Calculations on Nb17O47 (space group P2/m) with PBEsol yield an average distance from the Nb site to its first coordination shell of 1.982 Å.